First-principles data

PBEsol run on TaN in P63/mmc finished: frequency of the lowest Γ-point optical mode (negative values denote imaginary frequencies) = 148.5 cm-1